Calculated properties

[Stillinger-Weber (force field)] Hg3 Se3 Te4 Zn4 (#160): volume = 27.7 Å^3/atom
[r2SCAN meta-GGA] scheelite-type NaO4I (I41/a), -1% biaxial strain in the (001) plane: calculated band gap = 2.46 eV